With HSE06, we obtain for the (110) surface of Sc3In2Te6 [C2/m] (17.8 Å film) a density of states within about 0.2 eV of the Fermi level of 0.195 states/eV per atom. Calculations on trigonal Sr<sub>3</sub>P<sub>2</sub> [P-3m1] with HSE06 yield a calculated widest gap near the Fermi level of 1.179 eV and a calculated gap between filled and empty levels of 1.179 eV. With r2SCAN+D3(BJ), we obtain for monoclinic Ga<sub>2</sub>S<sub>5</sub> [C2/m] a density of 3.360 g/cm³, a mean distance to the nearest neighbour of 2.269 Å, a lattice constant a of 11.91 Å, a lattice constant b of 3.551 Å, a lattice constant c of 8.608 Å and a β of the conventional cell of 125.5 °. With r2SCAN, we obtain for the CaBe2Ge2-type SrPd<sub>2</sub>Sb<sub>2</sub>(1 0 0) surface (11.6 Å slab) a calculated band gap of 0.00 eV. Experiment gives bulk SrPd2Sb2 (CaBe2Ge2 type, P4/nmm) a band gap of 0 eV (a metal, no gap). Calculations on the rhombohedral ordered In<sub>0.5</sub>Ga<sub>0.5</sub>S<sub>0.25</sub>Te<sub>0.75</sub>(11-20) surface [R3m] (6.2 Å slab) with PBEsol yield an ionization energy of 4.69 eV. With HSE06, we obtain for the tetragonal CaPd<sub>4</sub>Sn<sub>2</sub>(1 0 1) surface [I4/mcm] (11.6 Å slab) a density of states within about 0.2 eV of the Fermi level of 0.333 states/eV per atom. Calculations on the neutral tin self-interstitial (Sn<sub>i</sub>) in orthorhombic In<sub>3</sub>Sn<sub>5</sub> [Pmmm] (32-atom simulation cell, Sn-rich chemical potentials) with PBEsol yield a formation energy of 1.00 eV. With PBEsol, we obtain for the tetragonal Zr<sub>2</sub>N<sub>2</sub>O(1 0 1) surface [I4/mmm] (3.8 Å slab) an electron affinity of 2.24 eV. With HSE06, we obtain for the rhombohedral ZnSe(11-20) surface [R3m] (4.0 Å slab) a calculated band gap of 3.64 eV. In experiments on bulk ZnSe (F-43m), the band gap is 2.67 eV (300 K, direct). Calculations on gallium incorporated on the cadmium sublattice (GaCd) in tetragonal ordered Cd<sub>0.2</sub>Zn<sub>0.8</sub>O [I-4m2] (substitution level 1/5) with r2SCAN yield a calculated widest gap near the Fermi level of 0.767 eV and a calculated gap between filled and empty levels of 0.000 eV. With PBEsol, we obtain for the monoclinic Hf<sub>2</sub>Nb<sub>2</sub>C<sub>3</sub>(0 0 1) surface [C2/m] (5.3 Å slab) a surface energy of 2.59 J/m². Calculations on an isolated sheet of hexagonal WTe<sub>2</sub> [P-6m2] (layer count 2) with HSE06 yield a calculated band gap of 1.42 eV. When WTe2 (1T', 6-layer polytype) is measured, the band gap is 0.06 eV (quantum spin Hall monolayer on bilayer graphene/6H-SiC, ARPES). Calculations on monoclinic Ca<sub>3</sub>Ga<sub>4</sub>Al<sub>2</sub> [C2/m] with r2SCAN yield a density of states within about 0.2 eV of the Fermi level of 0.342 states/eV per atom. With r2SCAN, we obtain for a neutral missing cadmium atom (VCd) (site 3 of 4) in trigonal Cd<sub>4</sub>Hg<sub>2</sub>Se<sub>3</sub>Te<sub>3</sub> [P3m1] (calculated in a cell of 36 atoms) a mean outward shift of the defect site's first shell of neighbours of -0.065 Å and a largest shift of a host atom of 0.169 Å. Calculations on monoclinic InSb<sub>3</sub>Se<sub>2</sub>Te<sub>4</sub> [Pm] with rev-vdW-DF2 yield a volume of 30.5 Å³ per atom. Calculations on the (10-10) surface of Cu3Sn2Bi [P63/mmc] (7.3 Å film) with HISS yield a calculated band gap of 0.00 eV. Calculations on the tetragonal Zr<sub>2</sub>BiO<sub>2</sub>(1 0 1) surface [I4/mmm] (3.5 Å slab) with rMS-RPBEl (remark: doubtful: it includes the strain energy of another functional's geometry) yield a surface energy of 1.02 J/m². With PBEsol, we obtain for Gd4RhIn [F-43m] a formation energy of -0.53 eV per atom. With DD-RSH-CAM, we obtain for lithium incorporated on the copper sublattice (LiCu) in orthorhombic Sr<sub>2</sub>CuF<sub>6</sub> [Cmce] (substitution level 1/4) a calculated gap between filled and empty levels of 4.779 eV, a net spin moment of the cell of 2 μB and a largest spin moment on one atom of 0.916 μB. Calculations on arsenic incorporated on the silicon sublattice (AsSi) in tetragonal NbSiSe [P4/nmm] (substitution level 1/8) with LDA (remark: doubtful: it includes the strain energy of another functional's geometry) yield a substitution energy of 0.74 eV. Calculations on iron incorporated on the molybdenum sublattice (Fe<sub>Mo</sub>) in orthorhombic ordered V<sub>3</sub>W<sub>0.5</sub>Mo<sub>0.5</sub> [Amm2] (substitution level 1/4) with r2SCAN yield a lattice constant a of 4.319 Å, a lattice constant b of 6.039 Å, a lattice constant c of 8.377 Å, a mean distance from the doped site to its 8 nearest neighbours of 2.563 Å and a change in volume per atom of -1.349 %. Calculations on monoclinic SiSTe [P2<sub>1</sub>/c] with rev-vdW-DF2 yield a bulk modulus of 15 GPa. Calculations on the tetragonal rutile VO<sub>2</sub>(1 0 1) surface (9.5 Å slab) with HSE06 (remark: doubtful: the cells may be in different spin or electronic states, so their differences needn't come from the stated change) yield an ionization energy of 5.81 eV. Calculations on the tetragonal GeP(1 1 0) surface [I4mm] (5.0 Å slab) with PET-MAD-S 1.6 (machine-learned potential) yield a surface energy of 0.41 J/m². With LDA, we obtain for lead incorporated on the gallium sublattice (PbGa) (next to 3 N) in monoclinic GaAlNAs [Cm] (substitution level 1/9) (remark: doubtful: it includes the strain energy of another functional's geometry) a substitution energy of 1.78 eV. With PBEsol, we obtain for the (10-10) surface of Y3PtAu2In3 [P-62m] (6.6 Å film) (remark: doubtful) a density of states within about 0.2 eV of the Fermi level of 1.081 states/eV per atom. With PBEsol, we obtain for MnNi5 [Cmmm] a density of states within about 0.2 eV of the Fermi level of 1.166 states/eV per atom, a spin polarisation near the Fermi level of -19.10 % and a largest spin moment on one atom of 3.047 μB. With PBEsol, we obtain for Cd substituting for Ga in AuGa2 [I4/mmm] (under -1% of biaxial strain in the (001) plane, 1 in 16) a substitution energy of 0.38 eV. With PET-OMAD-S (machine-learned potential), we obtain for orthorhombic CaLa<sub>2</sub>Pd [Pnma] (remark: without LO-TO splitting) a highest zone-center phonon of 169 cm⁻¹. Calculations on Al substituting for Sn in TiSnS4 [P2221] (1 in 4) with PBEsol yield a net spin moment of the cell of 0.997 μB and a largest spin moment on one atom of 0.151 μB. With HSE06, we obtain for orthorhombic Pd<sub>2</sub>NiTe<sub>2</sub> [Ibam] (remark: doubtful: it includes the strain energy of another functional's geometry) a formation energy of -0.43 eV per atom. With SevenNet-l3i5 (machine-learned potential), we obtain for Ag2In3Sn3 [C222] (remark: doubtful: it relaxed to a cell whose proportions differ from the given one's by over 8%) a formation energy of 0.07 eV per atom.